Simulation summary

La5FeAg2 (010) surface in Pbam, 6.1 Å thick film by MS-PBEl => E_vac − EF 3.0 eV
Co2Cu5 (100) surface in Immm, 4.9 Å thick film by r²SCAN+rVV10 (remark: doubtful: the run may have ended in a false, metastable or unconverged electronic or spin state) => magnetic moment 0.5 μB/atom
SrCa2In2As4 in C2/m by MS1 (remark: doubtful) => hole eff. mass (directional harmonic avg.) 0.277 mₑ
Ba2Sr4Bi3O2 (101) surface in I4/mmm, 14.9 Å thick film by r2SCAN => E_vac − EF 2.9 eV
ordered Sn0.5Si0.5O2 in C222_1 by PBEsol => orientationally averaged electronic relative permittivity εr,∞ 2.819, static refractive index n(0) averaged over directions 1.679
RbAgS3 (001) surface in C2/c, 14.0 Å thick film by PBEsol => E_vac − E_CBM 3.3 eV
ordered Sr0.125Ca0.875 in Fm-3m by r²SCAN+SOC => mean density of states in a window of roughly ±0.4 eV centred on EF 1.101 states/eV per atom
MgCd2ZnO4 in C2/m, (010) surface, 7.9 Å film by HISS => ionization potential (IP) 5.7 eV
Sr2Ir4AlGe3 in P-4m2, neutral missing Ge atom (4-fold site), periodic cell with 30 atoms by r2SCAN => average nearest-neighbor outward relaxation at the defect site 0.121 Å, maximum atomic displacement in the host lattice 0.128 Å
LuSn2, (001) film, about 8 Å thick, with Sc for the outermost Lu by HSE06 => E_vac − EF 4.1 eV
Al2PN in Cm by PBEsol => heat of formation -0.9 eV atom⁻¹
V3Ru5 in Pbam by MACE-MPA-0 (machine-learned potential) => heat of formation -0.2 eV atom⁻¹
ordered AlP0.8Sb0.2 in I-4, Sn on the P site, 1 of 16 replaced by HSE06 => calculated maximum gap around the Fermi energy 0.780 eV, calculated ε(lowest unoccupied) − ε(highest occupied) 0.614 eV, total spin magnetic moment of the cell 1 μB, largest local spin magnetic moment μ_spin 0.159 μB
monoclinic MnGeO3 (001) surface, 7.7 Å thick film by LDA (remark: not the ground state) => E_vac − E_CBM 4.9 eV
Hf3CrAl2C2 in P3m1, B on the C site (next to 3 Cr and 3 Hf), 1 of 8 replaced by PBEsol => mean density of states in a window of roughly ±0.4 eV centred on EF 0.462 states/eV per atom, spin polarisation near the Fermi level 2.76 %, total spin magnetic moment of the cell 3.894 μB, largest local spin magnetic moment μ_spin 1.250 μB
ordered PdIn0.75Al0.25 (110) surface in P4/mmm, 11.1 Å thick film by r2SCAN => E_vac − EF 4.6 eV